Q: What does r2SCAN+U (on a learned potential's structures, which DFT didn't relax again where its forces were small, with any size correction from that potential's own relaxations) give for hexagonal MoO3 (molybdic anhydride) in P6_3 (ion: O, by: vacancy, directions: 3) (remark: here with no correction for the supercell's size)?
A: The activation barrier for oxygen vacancy migration in three dimensions is 0.88 eV.